{"formula": "MoSi2", "sg": "I4/mmm", "case": "free-standing 2.94 nm thick (110) film, 13 atomic layers, with 5.6 F atoms/nm² adsorbed in an ordered layer on the top face", "xc": "DFT (r2SCAN)", "relaxed d_1,2 (top layer = 1) [Å]": 2.283, "relaxed d_2,3 (top layer = 1) [Å]": 2.267, "relaxed d_3,4 (top layer = 1) [Å]": 2.264}
{"formula": "Ru1 Si1", "sg": "Pm-3m", "case": "freestanding 2.27-nm-thick (110)-oriented thin film, 11-layer slab", "xc": "DFT (r2SCAN)", "relaxed d_1,2 (top layer = 1) [Å]": 2.050, "relaxed d_2,3 (top layer = 1) [Å]": 2.065, "relaxed d_3,4 (top layer = 1) [Å]": 2.058}
{"formula": "N1 Ti1", "sg": "Fm-3m", "case": "freestanding 1.06-nm-thick (100)-oriented thin film, 5-atomic-layer slab, ordered Cl adsorption on the top side at a coverage of 5.6 × 10¹⁴ atoms/cm²", "xc": "DFT (r2SCAN)", "relaxed d_1,2 (top layer = 1) [Å]": 2.123, "relaxed d_2,3 (top layer = 1) [Å]": 2.140, "relaxed d_3,4 (top layer = 1) [Å]": 2.125}